{"formula": "TlCuAl2O4", "sg": "P-6m2", "xc": "DFT-PBE", "energy of formation [eV/atom]": -1.97}